EAM (force field) gives Pt2CuAl [#123] (+2.4% [001] uniaxial strain) (remark: doubtful: it relaxed to a cell whose proportions differ from the given one's by over 8%) a lowest q = 0 optical phonon frequency ν_opt (minus sign if imaginary) of 96.20 cm⁻¹. PBEsol predicts that calcite-type ScBO3 has a lowest q = 0 optical phonon frequency ν_opt (minus sign if imaginary) of 175.3 cm⁻¹, a mean high-frequency relative permittivity of 3.954 and an isotropically averaged refractive index n(λ → ∞) of 1.988. As measured, it has a refractive index of 1.872 (calcite type, in the basal plane). PBEsol predicts that ScTaO4 [#7] (pressurized to 12 GPa) has a lowest q = 0 optical phonon frequency ν_opt (minus sign if imaginary) of 142.3 cm⁻¹, a mean high-frequency relative permittivity of 5.720 and an isotropically averaged refractive index n(λ → ∞) of 2.392. r2SCAN predicts that InAlP2 [P-4m2] (+1.6% biaxial strain in the (001) plane) has a lowest q = 0 optical phonon frequency ν_opt (minus sign if imaginary) of 110.0 cm⁻¹. PET-OMat-S (machine-learned potential) gives δ-WC (under biaxial strain of -3% in the (0001) plane, other dimensions fixed) a lowest q = 0 optical phonon frequency ν_opt (minus sign if imaginary) of 633.4 cm⁻¹. PBE predicts that In2PAs [R3m] has a lowest q = 0 optical phonon frequency ν_opt (minus sign if imaginary) of 47.46 cm⁻¹. PET-OMat-S+D3(BJ) (machine-learned potential) predicts that KZnP [#194] has a lowest q = 0 optical phonon frequency ν_opt (minus sign if imaginary) of 61.93 cm⁻¹. PBEsol gives Al2Cu [#164] (under biaxial strain of +4.5% in the (11-20) plane, other dimensions fixed) a lowest q = 0 optical phonon frequency ν_opt (minus sign if imaginary) of 125.9 cm⁻¹. PET-OMat-S (machine-learned potential) predicts that a sheet of PbSe has a lowest q = 0 optical phonon frequency ν_opt (minus sign if imaginary) of 29.98 cm⁻¹. PET-MAD-S 1.6 (machine-learned potential) predicts that Ga2PAs [C2] has a lowest q = 0 optical phonon frequency ν_opt (minus sign if imaginary) of 79.65 cm⁻¹. MACE-MPA-0 (machine-learned potential) gives BaSnSO6 [F-43m] a lowest q = 0 optical phonon frequency ν_opt (minus sign if imaginary) of 114.4 cm⁻¹. LDA gives BaO [#129] (with the lattice vectors of PbO) a lowest q = 0 optical phonon frequency ν_opt (minus sign if imaginary) of 126.1 cm⁻¹. MACE-MPA-0 (machine-learned potential) gives Pb2SnTiO6 [#38] a lowest q = 0 optical phonon frequency ν_opt (minus sign if imaginary) of -69.64 cm⁻¹. PBEsol predicts that NaNbS2 [#194] has a lowest q = 0 optical phonon frequency ν_opt (minus sign if imaginary) of 54.44 cm⁻¹ and a mean high-frequency relative permittivity of 11.14. PET-OMAD-S (machine-learned potential) predicts that delafossite AgInO2 [#166] (ε_biax = -3.6% in the (10-10) plane) has a lowest q = 0 optical phonon frequency ν_opt (minus sign if imaginary) of 77.21 cm⁻¹. PBE gives CdI2-type PdTe2 (ε_biax = -3% in the (0001) plane) a lowest q = 0 optical phonon frequency ν_opt (minus sign if imaginary) of 82.58 cm⁻¹.